Simulation summary

Q: What does r²SCAN give for B4Co3Fe (space group Pm) (remark: the magnetic order is undecided)?
A: The net spin moment is 0.13 μB/atom.

Q: What does r²SCAN give for Ga6Sc5 (space group Cmmm) (remark: the magnetic order is undecided)?
A: The net spin moment is 0.09 μB/atom.

Task: estimate the HSEsol result for β-cadmium diphosphide (space group P4_32_12).
Answer: net spin moment 0.00 μB/atom

Task: estimate the r2SCAN+rVV10 result for β-brass (CuZn) (space group Pm-3m).
Answer: net spin moment 0.00 μB/atom

Q: What does r²SCAN give for FeCo4Ni4 (space group I4/mmm)?
A: The net spin moment is 1.46 μB/atom.

Task: estimate the r²SCAN result for B2CaCe2N4 (space group Immm).
Answer: net spin moment 0.00 μB/atom

Q: What does PBEsol give for CSbTi2 (space group P6_3/mmc)?
A: The net spin moment is 0.00 μB/atom.

Q: What does r²SCAN give for LiPb2Rh (space group Cmcm)?
A: The net spin moment is 0.00 μB/atom.

Task: estimate the r²SCAN result for La2CuTe4 (space group P21).
Answer: net spin moment 0.00 μB/atom

Task: estimate the r²SCAN result for Cu2SeSnTe3Zn (space group Cm).
Answer: net spin moment 0.00 μB/atom

Q: What does r²SCAN give for Ga2GeMn2 (space group C2/m)?
A: The net spin moment is 0.00 μB/atom.

Q: What does PBEsol give for B16CrSc7 (space group P6/mmm)?
A: The net spin moment is 0.00 μB/atom.